Relaxed structures from a DFT study of the reaction SiH2I2* → SiHI2* + H* on Si-terminated Mo3Si(110) precovered with 8.9 Cl per nm²

They can include metastable forms and reference structures, such as a clean host or a free molecule. Learned potentials proposed many of the starting structures, and made any amorphous part.

A slab (Cl12Mo48Si24), relaxed in rev-vdW-DF2 with the first 32 atoms held:
84
Lattice="11.9807 0 0 -3.9936 11.2955 0 0 0 27.5" pbc="T T F"
Si 5.99 0 6
Si 9.984 1.412 6
Si 1.997 2.824 6
Si 5.99 4.236 6
Si -1.997 5.648 6
Si 1.997 7.06 6
Si 5.99 8.472 6
Si -1.997 9.884 6
Mo 0.499 0.706 6.865
Mo 3.494 0.706 6.865
Mo -0.499 3.53 6.865
Mo 8.486 3.53 6.865
Mo 4.493 6.354 6.865
Mo 7.488 6.354 6.865
Mo 0.499 9.178 6.865
Mo 3.494 9.178 6.865
Mo 7.987 0.706 7.729
Mo 5.99 2.118 7.729
Mo 3.994 3.53 7.729
Mo 1.997 4.942 7.729
Mo 0 6.354 7.729
Mo -1.997 7.766 7.729
Mo 7.987 9.178 7.729
Mo 5.99 10.589 7.729
Mo 1.498 2.118 8.594
Mo 10.483 2.118 8.594
Mo 6.489 4.942 8.594
Mo 9.485 4.942 8.594
Mo 2.496 7.766 8.594
Mo 5.491 7.766 8.594
Mo -1.498 10.589 8.594
Mo 1.498 10.589 8.594
Si 3.991 1.401 9.442
Si 7.974 2.801 9.399
Si -0.005 4.245 9.419
Si 8.007 7.057 9.413
Si 0.006 8.477 9.447
Si 3.999 9.903 9.424
Si 7.988 11.278 9.445
Si 3.979 5.646 9.463
Mo 9.464 0.636 10.31
Mo 5.416 3.464 10.315
Mo -2.528 9.099 10.31
Mo 6.527 9.22 10.303
Mo 6.505 0.733 10.418
Mo 2.532 3.602 10.366
Mo 1.453 6.227 10.402
Mo -1.384 6.438 10.379
Mo 8.003 4.934 11.031
Mo 1.996 9.177 11.048
Mo 1.997 0.711 11.094
Mo -0.005 2.108 11.123
Mo 9.993 3.499 11.111
Mo 5.979 6.351 11.139
Mo 4.021 7.771 11.091
Mo 0.031 10.623 11.229
Mo 7.614 2.197 12.019
Mo 8.349 7.619 11.987
Mo 4.502 10.457 12.037
Mo 4.36 2.126 12.128
Mo 7.479 10.666 12.06
Mo 0.305 4.688 12.193
Mo 3.579 4.92 12.197
Mo -0.331 8.049 12.191
Si 6.18 4.221 12.621
Si 9.914 5.592 12.638
Si 2.006 7.198 12.633
Si -2.089 9.879 12.669
Si 10.026 1.367 12.832
Si 1.861 2.68 12.836
Si 6.018 8.465 12.836
Cl 4.649 0.136 13.672
Si 6.809 0.92 13.946
Cl 4.631 3.728 14.2
Cl 8.927 6.46 14.341
Cl 2.888 6.412 14.389
Cl 3.609 10.27 14.45
Cl 0.045 4.826 14.525
Cl -3.174 10.354 14.466
Cl -0.204 8.198 14.56
Cl 10.142 1.811 14.889
Cl 1.915 2.208 14.89
Cl 5.903 7.997 14.904
Cl 6.542 1.644 15.882
